Simulation summary

- indium zinc oxide (amorphous, 1 In per 5 Zn), O atom (neighbours Zn at 2.03 Å (which has 4 O), In at 2.15 Å (5 O), In at 2.21 Å (5 O), In at 2.28 Å (6 O); 2.7 Å from the defect) at an O vacancy (charge 0; the missing O was bonded to 1 In and 3 Zn; nearest metals Zn at 1.7 Å, Zn at 1.8 Å, Zn at 2.1 Å, In at 2.2 Å and Zn at 2.9 Å): LAK with a full core hole on r2SCAN geometries (remark: such values missed their lab check; a learned potential made the glass; it may ionize in a larger cell) O K-edge NEXAFS onset shift referenced to the same atom without the defect -0.20 eV, defect-induced shift of the same atom's O K-edge absorption centroid 0.03 eV
- amorphous In-Zn oxide (In:Zn = 2:1), O atom (neighbours In at 2.09 Å (which has 4 O), In at 2.15 Å (6 O), In at 2.16 Å (3 O); 2.3 Å from the defect) at an O vacancy (charge 0; the missing O was bonded to 2 In and 2 Zn; nearest metals In at 1.7 Å, Zn at 2.2 Å, In at 2.4 Å, Zn at 2.6 Å and Zn at 3.3 Å): LAK with a full core hole on r2SCAN geometries (remark: such values missed their lab check; a learned potential made the glass) O K-edge NEXAFS onset shift referenced to the same atom without the defect -0.59 eV, defect-induced shift of the same atom's O K-edge absorption centroid -0.12 eV
- gallium zinc oxide (amorphous, 2 Ga per 1 Zn), O atom (neighbours Ga at 1.89 Å (which has 4 O), Zn at 1.91 Å (3 O), Ga at 2.03 Å (3 O); 2.69 Å from the defect) at an O vacancy (charge 0; the missing O was bonded to 2 Ga and 1 Zn; nearest metals Ga at 1.5 Å, Ga at 1.7 Å, Zn at 2.6 Å, Zn at 3.2 Å and Ga at 3.6 Å): r2SCAN with a full core hole (remark: such values missed their lab check; a learned potential made the glass) O K-edge NEXAFS onset shift referenced to the same atom without the defect -0.30 eV, defect-induced shift of the same atom's O K-edge absorption centroid -0.06 eV